Computed values

* HgN6 (space group P21/c), -0.75% biaxial strain in the (100) plane: rev-vdW-DF2 longest distance from N to its first shell of neighbours 1.230 Å, strain normal to the (100) plane 0.735 %